B3LYP-D4/C-PCM with no outer waters run on [Fe(C2H5N4)(OH)(H2O)4]3+ cation in aqueous media, octahedral, sextet, ligand bound by 1 ring N, protonated at ring N ×2; ligand, in any protonation state: 3-amino-1,2,4-triazole finished: internuclear distance between the most positively charged H and the O bonded to it = 0.973 angstrom, E_ZPE = 533.0 kJ/mol, CN_Fe = 6